DFT results

| formula | symmetry | case | theory | result | lab value |
|---|---|---|---|---|---|
| BaMg<sub>2</sub>NiH<sub>8</sub> | P-3m1 | - | PBEsol | theoretical density 3.51 g/cm³; total DOS at the Fermi energy 0.11 per eV per atom | - |
| Na8Pd3As | R-3m | no spin | r2SCAN | theoretical density 3.39 g/cm³; cohesive energy 2.18 eV per atom; total DOS at the Fermi energy 0.375 per eV per atom | - |
| rhombohedral diantimony tritelluride | - | - | r²SCAN+D4 | theoretical density 6.28 g/cm³; formation energy with respect to competing phases -36 meV atom⁻¹ | density 6.5 g/cm³ (rhombohedral) |
| Y<sub>2</sub>CF<sub>2</sub> | R-3m | - | vdW-DF3-opt2 | theoretical density 4.78 g/cm³; formation energy with respect to competing phases 69 meV atom⁻¹ | - |
| Ba<sub>3</sub>Mg<sub>4</sub>Cu<sub>11</sub> | P-3m1 | - | r2SCAN | theoretical density 4.74 g/cm³; formation energy with respect to competing phases 30 meV atom⁻¹; cohesive energy 3.17 eV per atom; total DOS at the Fermi energy 0.53 per eV per atom | - |
| SrIrPH | P3m1 | - | r²SCAN+rVV10 | theoretical density 7.73 g/cm³; cohesive energy 4.63 eV per atom; total DOS at the Fermi energy 0.508 per eV per atom | - |
| LiPdH | P2<sub>1</sub>3 | - | r2SCAN | theoretical density 6.33 g/cm³; formation energy with respect to competing phases 20 meV atom⁻¹; cohesive energy 3.07 eV per atom | - |
| LuSI | Pmmn | - | vdW-DF-cx | theoretical density 5.82 g/cm³; formation energy with respect to competing phases -10 meV atom⁻¹ | LuSI (hexagonal): density 5.7 g/cm³ (X-ray density) |
| TlAgTe | P2<sub>1</sub>3 | - | r2SCAN | theoretical density 7.78 g/cm³; cohesive energy 2.62 eV per atom | - |
| Ca3Cu2O4Br2 | I4/mmm | - | rev-vdW-DF2 | theoretical density 4.47 g/cm³; formation energy with respect to competing phases -1 meV atom⁻¹; total DOS at the Fermi energy 0.14 per eV per atom | - |
| RhAsS | Pmn2<sub>1</sub> | - | r²SCAN+rVV10 | theoretical density 6.97 g/cm³; formation energy with respect to competing phases 40 meV atom⁻¹; cohesive energy 4.71 eV per atom | RhAsS (pyrite-type derivative): density 7.22 g/cm³ (298 K, X-ray density) |
| ScRh4Ir | C2/m | - | r2SCAN | theoretical density 12.36 g/cm³; formation energy with respect to competing phases 93 meV atom⁻¹; cohesive energy 5.87 eV per atom; total DOS at the Fermi energy 1.13 per eV per atom | - |
| Pb3IBrF4 | I4mm | - | r²SCAN+rVV10 | theoretical density 7.70 g/cm³; formation energy with respect to competing phases 13 meV atom⁻¹; cohesive energy 3.80 eV per atom | - |
| B2 LuAu | Pm-3m | - | r2SCAN | theoretical density 14.36 g/cm³; formation energy with respect to competing phases 17 meV atom⁻¹; cohesive energy 4.79 eV per atom; total DOS at the Fermi energy 0.45 per eV per atom | - |
| LaYAc<sub>2</sub>Sb<sub>2</sub> | P-4m2 | - | r2SCAN | theoretical density 7.31 g/cm³; cohesive energy 4.33 eV per atom | - |
| iron tetraphosphide | C2/c | - | r2SCAN | theoretical density 4.11 g/cm³; formation energy with respect to competing phases 14 meV atom⁻¹; cohesive energy 3.98 eV per atom | FeP4 (monoclinic, P21/c): density 4.133 g/cm³ |
| antiperovskite Ho<sub>3</sub>InN | - | - | r2SCAN | theoretical density 9.59 g/cm³; total DOS at the Fermi energy 0.37 per eV per atom | - |
| Sc<sub>3</sub>Sb<sub>2</sub>S | P-3m1 | - | r2SCAN | theoretical density 5.00 g/cm³; formation energy with respect to competing phases 55 meV atom⁻¹; total DOS at the Fermi energy 0.31 per eV per atom | - |
| LuBi<sub>2</sub>O<sub>4</sub>Cl | P4/mmm | - | r²SCAN+D4 | theoretical density 8.86 g/cm³ | - |
| KGeF<sub>3</sub> | R3m | - | r²SCAN+rVV10 | theoretical density 3.07 g/cm³; formation energy with respect to competing phases 177 meV atom⁻¹; cohesive energy 4.10 eV per atom | - |
| TcOsAl<sub>2</sub> | P4/mmm | - | PBEsol | theoretical density 10.37 g/cm³; total DOS at the Fermi energy 0.45 per eV per atom | - |
| GaZrS<sub>3</sub> | P3m1 | - | r²SCAN+rVV10 | theoretical density 3.79 g/cm³; formation energy with respect to competing phases 6 meV atom⁻¹; cohesive energy 5.03 eV per atom | - |
| K<sub>2</sub>TiAs<sub>2</sub>O<sub>6</sub> | R-3m | - | r2SCAN | theoretical density 3.82 g/cm³; formation energy with respect to competing phases 48 meV atom⁻¹; cohesive energy 4.73 eV per atom | - |
| MgZn2-type CaCd<sub>2</sub> | - | - | r2SCAN | theoretical density 5.89 g/cm³; formation energy with respect to competing phases -43 meV atom⁻¹; cohesive energy 1.78 eV per atom; total DOS at the Fermi energy 0.42 per eV per atom | - |
| ThPoO4 | I41/a | - | r2SCAN | theoretical density 9.83 g/cm³; cohesive energy 5.83 eV per atom | - |
| KCd(NO<sub>2</sub>)<sub>3</sub> | R3 | - | r2SCAN | theoretical density 3.20 g/cm³; formation energy with respect to competing phases 112 meV atom⁻¹; cohesive energy 3.73 eV per atom | - |
| Li6B2H | P-6m2 | - | PBE | theoretical density 0.85 g/cm³; formation energy with respect to competing phases 39 meV atom⁻¹; cohesive energy 2.84 eV per atom; total DOS at the Fermi energy 0.24 per eV per atom | - |
| Zn2SbBF4 | P212121 | - | r²SCAN+rVV10 | theoretical density 3.98 g/cm³; cohesive energy 4.01 eV per atom | - |
| Li2PtH3 | Immm | - | r2SCAN | theoretical density 6.39 g/cm³; formation energy with respect to competing phases 20 meV atom⁻¹; cohesive energy 3.13 eV per atom; total DOS at the Fermi energy 0.08 per eV per atom | - |
| Cs<sub>2</sub>Rb<sub>2</sub>MoO<sub>5</sub> | C2 | - | r2SCAN | theoretical density 4.67 g/cm³; cohesive energy 4.24 eV per atom | - |
| BaCa5I6F6 | Pmm2 | - | vdW-DF3-opt2 | theoretical density 4.55 g/cm³ | - |
| B2 ScAl | Pm-3m | - | r²SCAN+rVV10 | theoretical density 3.14 g/cm³; formation energy with respect to competing phases -22 meV atom⁻¹; cohesive energy 4.46 eV per atom; total DOS at the Fermi energy 0.36 per eV per atom | - |